First-principles data

* Au₂CuZn₄ in R3̄m, #166, (0001) surface plane, film 13.6 angstroms in thickness: DFT-r2SCAN specific surface energy 0.91 J/m2
* NbWPd₂Si₂ in P2₁/m, #11, (010) surface plane, film 7.4 angstroms in thickness: TM (remark: doubtful: it includes the strain energy of another functional's geometry) specific surface energy 2.67 J/m2
* Nb₃MoAl₂C₂ in P3m1, #156, (112̄0) surface plane, film 6.1 angstroms in thickness: r2SCAN+SOC (remark: doubtful: it includes the strain energy of another functional's geometry) specific surface energy 2.67 J/m2
* WCo₂Al in P4/mmm, #123, (110) surface plane, film 3.8 angstroms in thickness: EAM (force field) specific surface energy 1.95 J/m2
* rock-salt cerium monoxide, (001) surface plane, film 14.8 angstroms in thickness: HSE03 (remark: doubtful: it includes the strain energy of another functional's geometry) specific surface energy 1.12 J/m2
* Ni₄Cu₃ in I4/mmm, #139, (100) surface plane, film 3.7 angstroms in thickness: HSE12s (remark: doubtful: it includes the strain energy of another functional's geometry) specific surface energy 1.04 J/m2
* CsMo3S3 in P63/m, (0001) surface, 4.4 Å film: HISS+SOC (remark: doubtful: it includes the strain energy of another functional's geometry) specific surface energy 0.87 J/m2
* Mg₄ZnSn₃ in P4/mmm, #123, (110) surface plane, film 6.8 angstroms in thickness: HISS (remark: doubtful: it includes the strain energy of another functional's geometry) specific surface energy 0.57 J/m2
* Rb₂PdH₂ in I4/mmm, #139, (001) surface plane, film 12.7 angstroms in thickness: optPBE-vdW (remark: doubtful: it includes the strain energy of another functional's geometry) specific surface energy 0.18 J/m2
* TiAl2 in P63/mmc, (10-10) surface, 4.4 Å film: EAM (force field) specific surface energy 1.09 J/m2
* Au₅Ag₂In₃ in C2/c, #15, (001) surface plane, film 5.2 angstroms in thickness: HISS (remark: doubtful: it includes the strain energy of another functional's geometry) specific surface energy 0.71 J/m2
* Sr₂AgBi in Fm3̄m, #225, (110) surface plane, film 8.4 angstroms in thickness: PBEsol+D3(BJ) specific surface energy 0.97 J/m2
* BaMgCuAs₂ in I4̄m2, #119, (100) surface plane, film 6.3 angstroms in thickness: DFT-PBEsol specific surface energy 0.88 J/m2
* FeNi₆ in R3̄, #148, (101̄1) surface plane, film 12.3 angstroms in thickness: EAM (force field) specific surface energy 2.06 J/m2
* Mg₃Y₃AgZn₂ in P6̄2m, #189, (101̄0) surface plane, film 12.9 angstroms in thickness: SevenNet-l3i5 (machine-learned potential) specific surface energy 0.75 J/m2
* Hf₅Bi₄ in I4/m, #87, (001) surface plane, film 5.7 angstroms in thickness: DFT-r2SCAN specific surface energy 1.13 J/m2
* Cd₅SSe₃Te in R3m, #160, (112̄0) surface plane, film 8.6 angstroms in thickness: HSE12s (remark: doubtful: it includes the strain energy of another functional's geometry) specific surface energy 0.29 J/m2
* CaMnAsH in P4/nmm, #129, (100) surface plane, film 5.7 angstroms in thickness: mBEEF (remark: doubtful: it includes the strain energy of another functional's geometry) specific surface energy 0.93 J/m2
* RuCo₄Ni₃ in Pmm2, #25, (110) surface plane, film 8.1 angstroms in thickness: DFT-r2SCAN (remark: doubtful) specific surface energy 2.17 J/m2
* Gd₂CCl in R3̄m, #166, (112̄0) surface plane, film 3.6 angstroms in thickness: DFT-HSE06 (remark: doubtful: it includes the strain energy of another functional's geometry) specific surface energy 0.95 J/m2
* CsAuF6 in R-3m, (11-20) surface, 8.1 Å film: PBEsol+D3 specific surface energy 0.23 J/m2
* Fr₂RbSb in P6₃/mmc, #194, (0001) surface plane, film 6.0 angstroms in thickness: PET-MAD-S 1.6 (machine-learned potential) specific surface energy 0.13 J/m2
* Zr₈CN₂ in C2/m, #12, (010) surface plane, film 11.5 angstroms in thickness: DFT-HSE06 (remark: doubtful: it includes the strain energy of another functional's geometry) specific surface energy 2.01 J/m2
* manganese aluminum in P4/mmm, #123, (101) surface plane, film 6.4 angstroms in thickness: DFT-HSE06 (remark: doubtful: it includes the strain energy of another functional's geometry) specific surface energy 1.17 J/m2
* Sr₂Ag₂Ga in C2/c, #15, (100) surface plane, film 10.0 angstroms in thickness: r2SCAN+rVV10 specific surface energy 0.72 J/m2
* MnAu8Cu2 in C2/m, (110) surface, 7.7 Å film: DFT-PBEsol specific surface energy 1.43 J/m2
* MgScZr in I4mm, #107, (100) surface plane, film 8.0 angstroms in thickness: PET-OMat-S (machine-learned potential) specific surface energy 1.29 J/m2
* CaVGe₃ in P6₃/mmc, #194, (112̄0) surface plane, film 6.1 angstroms in thickness: DFT-r2SCAN (remark: doubtful: the cells may be in different spin or electronic states, so their differences needn't come from the stated change) specific surface energy 1.32 J/m2
* YGe in I41/amd, (001) surface, 5.3 Å film: DFT-PBEsol specific surface energy 1.06 J/m2
* Co₂Sn₃ in P6₃/mmc, #194, (0001) surface plane, film 18.9 angstroms in thickness: HISS (remark: doubtful: it includes the strain energy of another functional's geometry) specific surface energy 0.98 J/m2
* TiZnGa in P6₃/mmc, #194, (112̄0) surface plane, film 4.2 angstroms in thickness: DFT-r2SCAN specific surface energy 1.45 J/m2
* TiTaCu in P4/nmm, #129, (100) surface plane, film 9.5 angstroms in thickness: optB88-vdW (remark: doubtful: it includes the strain energy of another functional's geometry) specific surface energy 2.33 J/m2